## ScIrSe3 in P21/c, no spin
r2SCAN+rVV10 results
density: 7.68 g/cm³
cohesive energy: 4.97 eV/atom

## As2Se2S in P21
r2SCAN+rVV10 results
density: 4.26 g/cm³
energy above competing phases: 27 meV/atom
cohesive energy: 3.05 eV/atom

## BS in P6₃/mmc, no. 194
optB86b-vdW results
density: 2.60 g/cm³
energy above competing phases: 9 meV/atom

## ScTa2S6 in P-31m
r2SCAN+rVV10 results
density: 5.38 g/cm³
energy above competing phases: 113 meV/atom
cohesive energy: 5.69 eV/atom
states at Fermi level: 0.51 per eV per atom

## ilmenite-type TiSnO₃ in R3̄, no. 148
MS2 results
density: 4.43 g/cm³

## BaCu2SnTe2Se2 in P3121, no spin
r2SCAN+rVV10 results
density: 5.70 g/cm³
cohesive energy: 3.77 eV/atom

## Sn₇GeO₁₆ in Immm, no. 71
r2SCAN results
density: 6.84 g/cm³
energy above competing phases: 20 meV/atom
cohesive energy: 4.85 eV/atom

## YBiZrO₅ in R3m, no. 160
r2SCAN+rVV10 results
density: 7.32 g/cm³
energy above competing phases: 122 meV/atom
cohesive energy: 6.34 eV/atom

## TaO₂ in C2/m, no. 12
r2SCAN+rVV10 results
density: 8.81 g/cm³
energy above competing phases: 132 meV/atom
cohesive energy: 7.48 eV/atom
observed: TaO2 (tetragonal, P42/mnm): density = 10 g/cm³ (298 K)

## GeSe in Pmc2₁, no. 26
optB86b-vdW results
density: 5.28 g/cm³
energy above competing phases: 9 meV/atom
observed: GeSe (orthorhombic, Pnma): density = 5.6 g/cm³ (298 K)

## AgTaSi₂O₇ in P4bm, no. 100
r2SCAN results
density: 5.04 g/cm³
energy above competing phases: 25 meV/atom
cohesive energy: 6.28 eV/atom

## Ga₂BAsS₂ in P3m1, no. 156
r2SCAN+rVV10 results
density: 4.29 g/cm³
energy above competing phases: 74 meV/atom
cohesive energy: 4.12 eV/atom